With r2SCAN+rVV10, we obtain for Cs2SnSb2 in #72 a static dielectric constant of 10.2.
With r²SCAN, we obtain for Y6MoO12 in #148 a static dielectric constant of 27.6.
With r²SCAN, we obtain for MgZn(SeCN)4 in #146 a static dielectric constant of 5.4.
Calculations on AlVO4 in Fd-3m with r²SCAN yield a static dielectric constant of 9.9.